1. RhAl2 (space group P4/mmm): DFT (LDA) density of states within about 0.2 eV of the Fermi level 0.407 states/eV per atom, mean Fermi velocity 7.393 10⁵ m/s
2. Zr2PbO3 (space group P-6m2): PW91 volume 16.3 Å³/atom
3. CsCl-type MnAu: LDA (VWN) calculated band gap 0.00 eV; vs experiment: MnAu (phase not stated): band gap 0 eV (metallic, no gap)
4. ScTaO2S2 (space group R-3m): DFT-PBEsol volume 14.5 Å³/atom
5. Y2InGaO6 (space group P-6m2): DFT-PBEsol volume 13.2 Å³/atom
6. InGa3Te4 (space group P3m1): DFT-r2SCAN calculated band gap 0.29 eV
7. CaCoMnO4 (space group Pnma): DFT-r2SCAN net moment 0.00 μB/atom
8. RuPdAl2 (space group P4/mmm), with the lattice vectors of RuNiAl2: DFT-PBE density of states at the Fermi level 0.193 states/eV per atom, mean Fermi velocity 8.207 10⁵ m/s
9. Al2AsSb (space group R3m), sheared by +1.2% between the [0001] and [1-100] axes: PET-OMat-S (machine-learned potential) energy relative to the unstrained cell 0.323 meV/atom, shear stress 0.331 GPa
10. Si2C3 (space group I-4m2), uniaxial [001] strain of -1.2%: Tersoff (force field) energy relative to the unstrained cell 1.919 meV/atom, uniaxial stress, positive in tension -5.452 GPa
11. ZrSiCSn (space group P3m1): PET-OMat-S (machine-learned potential) (remark: doubtful: the cell's symmetry or starting geometry may have kept it from a lower structure) energy of formation 0.44 eV/atom
12. zirconium ditelluride, sheet: PW91 density of states within about 0.2 eV of the Fermi level 0.296 states/eV per atom
13. CrZnTe2 (space group R-3m): DFT-r2SCAN (remark: not the ground state; doubtful: it includes the strain energy of another functional's geometry) energy of formation -0.26 eV/atom
14. Fe4Co3Ni (space group P4/mmm): DFT-PBE density of states within about 0.2 eV of the Fermi level 1.006 states/eV per atom, spin polarisation near the Fermi level -71.23 %, largest spin moment on one atom 2.818 μB
15. AgCu2Ti (space group F-43m): SevenNet-0 (machine-learned potential) energy of formation 0.05 eV/atom
16. fluorite-type LuH2 (space group Fm-3m), +1.5% biaxial strain in the (110) plane, other dimensions held: PET-OMAD-S (machine-learned potential) lowest optical phonon at the zone centre (negative if imaginary) 1034 cm⁻¹
17. cubic perovskite lead titanate, optimized from Pm-3m input geometry: LDA+U calculated band gap 1.94 eV
18. HfSiC2 (space group P3m1), +3% (0001) biaxial strain: HSE06@PBE calculated smallest direct gap 1.732 eV
19. ε-iron monosilicide, +0.5% (111) biaxial strain: CHGNet 0.3.0 (machine-learned potential) energy relative to the unstrained cell 0.217 meV/atom, mean in-plane stress, positive in tension 0.528 GPa
20. Zr3CN2 (space group P-3m1): DFT-r2SCAN density of states within about 0.2 eV of the Fermi level 0.293 states/eV per atom
21. VSnS4 (space group P3m1), -1.5% (0001) biaxial strain: DFT-r2SCAN net moment 0.17 μB/atom
22. Ge6SiC3 (space group R3m): rev-vdW-DF2 lattice constant a 3.120 Å, lattice constant c 57.24 Å, density 5.162 g/cm³, mean distance to the nearest neighbour 2.067 Å
23. Li9Ge4 (space group P63/mmc), +1.12% shear strain between [1-100] and [11-20]: DFT-PBE mean distance to the nearest neighbour 2.605 Å, shortest distance from Ge to its first shell of neighbours 2.417 Å, longest distance from Ge to its first shell of neighbours 3.195 Å
24. lithium calcium germanate (space group I-42m), -0.5% (001) biaxial strain: DFT-PBE energy relative to the unstrained cell 0.298 meV/atom, mean in-plane stress, positive in tension -0.688 GPa